Computed values

compound, symmetry, system, theory, remark, result
Zr4BN3, "Cmmm, no. 65", -, r²SCAN, -, shear elastic modulus 163 GPa; elastic modulus 397 GPa
Y16TaMo15O48, "P-1, no. 2", (1-10) slab, r²SCAN+U, -, surface formation energy 1.51 J m-2
Ag4HgGe2S7, "Cc, no. 9", "gap: HSE06, wavelength: 589, thickness: 500", "r²SCAN with independent particles and HSE06's gap, at long wavelengths", -, independent-particle refractive index in the long-wavelength limit 2.56; static birefringence Δn (IPA) 0.074
HgCdO2, "C2/m, no. 12", hydrogen in an interstitial position (H_i), a hydrogen-like model (on r²SCAN's band mass), a hydrogen-like estimate, depth of the deepest CTL from the closest band edge (DD-RSH-CAM functional) 0.07 eV; EC − ED of interstitial hydrogen (DD-RSH-CAM) 0.07 eV
Cd2UO5, "C2/c, no. 15", -, r²SCAN, -, ρ_calc 7.70 g/cm^3; E_compound − E_competing phases 22 meV/atom; cohesive energy 5.01 eV atom⁻¹
ScAsTe, "Pnma, no. 62", -, r²SCAN, -, shear elastic modulus 47 GPa; elastic modulus 117 GPa
Eu5Rh2, "C2/c, no. 15", -, r²SCAN+rVV10, -, ρ_calc 8.01 g/cm^3; E_compound − E_competing phases -16 meV/atom; cohesive energy 3.75 eV atom⁻¹; D(EF) 0.88 per eV per atom
Mn24Si8O32BrF15, "P1, no. 1", -, r²SCAN+U, -, bulk modulus B0 111 GPa
Zr3ON, "R-3, no. 148", (0001) slab, "BEEF-vdW, on RPBE's structures", -, adsorption energy ΔE_H calculated with the BEEF-vdW functional -0.91 eV
DyAsTe, "Pnma, no. 62", -, HSE, 4f levels left out, calculated energy band gap 0.54 eV
Cu5SiO4, P21/c, -, HSE, -, atomic volume 11.6 Å^3/atom
monazite-type lanthanum arsenate, "P2_1/c, no. 14", -, HSE, -, calculated lowest direct bandgap 6.47 eV; calculated E_gap with SO coupling 6.35 eV
Cu8Cd4Sn3OsTe8Se8, "Imm2, no. 44", -, r²SCAN+rVV10, -, shear elastic modulus 21 GPa; elastic modulus 56 GPa
Sb16Te3, R-3m, (0001) surface, r²SCAN+rVV10, -, surface formation energy 0.22 J m-2
huntite-type thulium aluminum borate, -, -, r²SCAN+rVV10, -, bulk modulus B0 213 GPa
Ruddlesden-Popper Sr2MnO4, -, -, r²SCAN, -, calculated lowest direct bandgap 1.20 eV
La2C2Cl, "C2/c, no. 15", -, r²SCAN+rVV10, -, bulk modulus B0 62 GPa
dysprosium diselenide (DySe2), "P4/nmm, no. 129", -, r²SCAN+rVV10, -, formation energy from the elements -1.84 eV atom⁻¹
CuAu2, "I4/mmm, no. 139", -, r²SCAN with the RPA's correction, -, mean energy of a vacancy set including the random-phase approximation correction 1.02 eV
ScZnAl2, "P4/mmm, no. 123", -, r²SCAN, -, ρ_calc 4.07 g/cm^3; E_compound − E_competing phases 3 meV/atom; cohesive energy 3.62 eV atom⁻¹; D(EF) 0.29 per eV per atom
Mg6Ni, "P-1, no. 2", "(1-20) slab, spin-unpolarized", r²SCAN, -, work function Φ 3.82 eV
Mg4ZnO5, "I4/m, no. 87", -, r²SCAN+rVV10, -, formation energy from the elements -2.74 eV atom⁻¹
RbNa5As2, P3m1, -, r²SCAN+rVV10, -, formation energy from the elements -0.50 eV atom⁻¹
Ba2SrTeO6, "R-3, no. 148", -, r²SCAN, -, formation energy from the elements -2.56 eV atom⁻¹